First-principles data

With r2SCAN meta-GGA, we obtain for FeIr5 [Cmmm] (uniaxial [100] strain of +1.2%) a total magnetic moment per atom of 0.00 μB/atom.